Q: What does r2SCAN meta-GGA give for SrCaZr2O6 [P4/mmm, #123]?
A: The median of the energy distribution of optical transitions is 8.462 eV.